DFT results

## monoclinic Mn$_2$Si(P$_2$O$_7$)$_2$ (C2/c)
r²SCAN+U and HSE06 results
strongest IR peak position: 956 1/cm
integrated intensity of the strongest infrared absorption band: 2989 km/mol
sum of IR intensities: 16453 km/mol
wavenumber of the highest-lying longitudinal polar phonon: 1318 1/cm

## MgIn2F8 (C2/m)
DFT (r2SCAN) results
strongest IR peak position: 401 1/cm
integrated intensity of the strongest infrared absorption band: 558 km/mol
sum of IR intensities: 2692 km/mol
wavenumber of the highest-lying longitudinal polar phonon: 691 1/cm

## orthorhombic Cs$_2$HgSe$_2$ (Pbam)
r²SCAN+rVV10 and r²SCAN results
strongest IR peak position: 259 1/cm
integrated intensity of the strongest infrared absorption band: 126 km/mol
sum of IR intensities: 319 km/mol
wavenumber of the highest-lying longitudinal polar phonon: 272 1/cm

## Zr2O(AsO4)2 (C2/m)
DFT (r2SCAN) results
strongest IR peak position: 821 1/cm
integrated intensity of the strongest infrared absorption band: 1667 km/mol
sum of IR intensities: 13250 km/mol
wavenumber of the highest-lying longitudinal polar phonon: 1018 1/cm

## orthorhombic AgZn$_2$F$_5$ (Cmcm)
DFT (r2SCAN) results
strongest IR peak position: 249 1/cm
integrated intensity of the strongest infrared absorption band: 295 km/mol
sum of IR intensities: 1664 km/mol
wavenumber of the highest-lying longitudinal polar phonon: 487 1/cm

## rhombohedral Ba$_7$Pd(BO$_3$)$_6$ (R$\bar{3}$)
DFT (r2SCAN) results
strongest IR peak position: 1115 1/cm
integrated intensity of the strongest infrared absorption band: 7917 km/mol
sum of IR intensities: 25509 km/mol
wavenumber of the highest-lying longitudinal polar phonon: 1334 1/cm

## tetragonal Ag$_3$Ga$_2$AlSe$_6$ (I$\bar{4}$)
DFT (r2SCAN) results
strongest IR peak position: 351 1/cm
integrated intensity of the strongest infrared absorption band: 630 km/mol
sum of IR intensities: 2372 km/mol
wavenumber of the highest-lying longitudinal polar phonon: 363 1/cm

## orthorhombic CaZn$_2$WN$_4$ (Pmn2$_1$)
DFT (r2SCAN) results
strongest IR peak position: 743 1/cm
integrated intensity of the strongest infrared absorption band: 2034 km/mol
sum of IR intensities: 8372 km/mol
wavenumber of the highest-lying longitudinal polar phonon: 914 1/cm

## Fe3(BO3)2 (Pnnm)
r²SCAN+U and HSE06 results
strongest IR peak position: 1261 1/cm
integrated intensity of the strongest infrared absorption band: 2749 km/mol
sum of IR intensities: 8353 km/mol
wavenumber of the highest-lying longitudinal polar phonon: 1402 1/cm

## cubic K$_3$AsS$_3$ (P2$_1$3)
r²SCAN+rVV10 and r²SCAN results
strongest IR peak position: 327 1/cm
integrated intensity of the strongest infrared absorption band: 665 km/mol
sum of IR intensities: 1288 km/mol
wavenumber of the highest-lying longitudinal polar phonon: 367 1/cm

## rhombohedral PbSb$_2$Te$_4$ (R$\bar{3}$m)
r²SCAN+rVV10 and r²SCAN results
strongest IR peak position: 55 1/cm
integrated intensity of the strongest infrared absorption band: 3578 km/mol
sum of IR intensities: 5691 km/mol
wavenumber of the highest-lying longitudinal polar phonon: 163 1/cm

## monoclinic Sn$_2$TeSe$_6$ (C2/m)
r²SCAN+rVV10 and r²SCAN results
strongest IR peak position: 74 1/cm
integrated intensity of the strongest infrared absorption band: 1096 km/mol
sum of IR intensities: 3495 km/mol
wavenumber of the highest-lying longitudinal polar phonon: 252 1/cm

## orthorhombic MgCd$_2$S$_3$ (Imm2)
DFT (r2SCAN) results
strongest IR peak position: 240 1/cm
integrated intensity of the strongest infrared absorption band: 366 km/mol
sum of IR intensities: 1857 km/mol
wavenumber of the highest-lying longitudinal polar phonon: 376 1/cm

## CdZnSe2 (R3m)
r²SCAN+rVV10 and r²SCAN results
strongest IR peak position: 181 1/cm
integrated intensity of the strongest infrared absorption band: 444 km/mol
sum of IR intensities: 671 km/mol
wavenumber of the highest-lying longitudinal polar phonon: 240 1/cm

## orthorhombic SrAl$_2$Se$_2$S$_2$ (Cccm)
r²SCAN+rVV10 and r²SCAN results
strongest IR peak position: 377 1/cm
integrated intensity of the strongest infrared absorption band: 961 km/mol
sum of IR intensities: 2510 km/mol
wavenumber of the highest-lying longitudinal polar phonon: 487 1/cm

## triclinic BiMgMnO$_6$ (P$\bar{1}$)
r²SCAN+U and HSE06 results
strongest IR peak position: 518 1/cm
integrated intensity of the strongest infrared absorption band: 1255 km/mol
sum of IR intensities: 8994 km/mol
wavenumber of the highest-lying longitudinal polar phonon: 673 1/cm

## rhombohedral BiSiSe$_3$ (R$\bar{3}$)
r²SCAN+rVV10 and r²SCAN results
strongest IR peak position: 404 1/cm
integrated intensity of the strongest infrared absorption band: 875 km/mol
sum of IR intensities: 1701 km/mol
wavenumber of the highest-lying longitudinal polar phonon: 423 1/cm

## cuprite (Cu$_2$O)
DFT (r2SCAN) results
strongest IR peak position: 646 1/cm
integrated intensity of the strongest infrared absorption band: 588 km/mol
sum of IR intensities: 601 km/mol
wavenumber of the highest-lying longitudinal polar phonon: 670 1/cm

## tetragonal CuCd$_2$InS$_4$ (I$\bar{4}$2m)
DFT (r2SCAN) results
strongest IR peak position: 238 1/cm
integrated intensity of the strongest infrared absorption band: 1097 km/mol
sum of IR intensities: 2115 km/mol
wavenumber of the highest-lying longitudinal polar phonon: 322 1/cm

## monoclinic Zn$_3$TeSe$_2$ (Cc)
r²SCAN+rVV10 and r²SCAN results
strongest IR peak position: 207 1/cm
integrated intensity of the strongest infrared absorption band: 187 km/mol
sum of IR intensities: 984 km/mol
wavenumber of the highest-lying longitudinal polar phonon: 242 1/cm

## cubic CsMnCl$_3$ (Pm$\bar{3}$m)
r²SCAN+U+rVV10 and HSE06 results
strongest IR peak position: 117 1/cm
integrated intensity of the strongest infrared absorption band: 518 km/mol
sum of IR intensities: 917 km/mol
wavenumber of the highest-lying longitudinal polar phonon: 276 1/cm

## orthorhombic IO$_2$F (P2$_1$2$_1$2$_1$)
r²SCAN+rVV10 and r²SCAN results
strongest IR peak position: 690 1/cm
integrated intensity of the strongest infrared absorption band: 655 km/mol
sum of IR intensities: 3127 km/mol
wavenumber of the highest-lying longitudinal polar phonon: 856 1/cm

## tetragonal Ba$_2$AgInO$_4$ (P4/mmm)
DFT (r2SCAN) results
strongest IR peak position: 305 1/cm
integrated intensity of the strongest infrared absorption band: 1082 km/mol
sum of IR intensities: 4877 km/mol
wavenumber of the highest-lying longitudinal polar phonon: 691 1/cm

## triclinic BaAg$_2$CuV$_2$O$_8$ (P$\bar{1}$)
r²SCAN and HSE06 results
strongest IR peak position: 734 1/cm
integrated intensity of the strongest infrared absorption band: 1773 km/mol
sum of IR intensities: 10071 km/mol
wavenumber of the highest-lying longitudinal polar phonon: 926 1/cm

## tetragonal CuZn$_2$F$_6$ (P4$_2$/mnm)
r²SCAN and HSE06 results
strongest IR peak position: 420 1/cm
integrated intensity of the strongest infrared absorption band: 857 km/mol
sum of IR intensities: 2049 km/mol
wavenumber of the highest-lying longitudinal polar phonon: 543 1/cm

## tetragonal Ca$_5$Sb$_3$F (I4/mcm)
r²SCAN+rVV10 and r²SCAN results
strongest IR peak position: 140 1/cm
integrated intensity of the strongest infrared absorption band: 1026 km/mol
sum of IR intensities: 3459 km/mol
wavenumber of the highest-lying longitudinal polar phonon: 330 1/cm

## trigonal Mg$_2$MnF$_6$ (P$\bar{3}$1m)
r²SCAN+U and HSE06 results
strongest IR peak position: 426 1/cm
integrated intensity of the strongest infrared absorption band: 1189 km/mol
sum of IR intensities: 2366 km/mol
wavenumber of the highest-lying longitudinal polar phonon: 594 1/cm

## tetragonal KN3 (I4/mcm)
DFT (r2SCAN) results
strongest IR peak position: 2109 1/cm
integrated intensity of the strongest infrared absorption band: 1771 km/mol
sum of IR intensities: 2010 km/mol
wavenumber of the highest-lying longitudinal polar phonon: 2168 1/cm

## V2P4S13 (P-1)
r²SCAN+rVV10 and HSE06 results
strongest IR peak position: 388 1/cm
integrated intensity of the strongest infrared absorption band: 675 km/mol
sum of IR intensities: 6412 km/mol
wavenumber of the highest-lying longitudinal polar phonon: 646 1/cm

## AgInSnTe4 (I-4)
r²SCAN+rVV10 and r²SCAN results
strongest IR peak position: 167 1/cm
integrated intensity of the strongest infrared absorption band: 246 km/mol
sum of IR intensities: 735 km/mol
wavenumber of the highest-lying longitudinal polar phonon: 195 1/cm

## Ba2CuHgO4 (P4/mmm)
r²SCAN and HSE06 results
strongest IR peak position: 547 1/cm
integrated intensity of the strongest infrared absorption band: 1051 km/mol
sum of IR intensities: 4120 km/mol
wavenumber of the highest-lying longitudinal polar phonon: 668 1/cm

## beta-HgB$_4$O$_7$
DFT (r2SCAN) results
strongest IR peak position: 1054 1/cm
integrated intensity of the strongest infrared absorption band: 1514 km/mol
sum of IR intensities: 12312 km/mol
wavenumber of the highest-lying longitudinal polar phonon: 1310 1/cm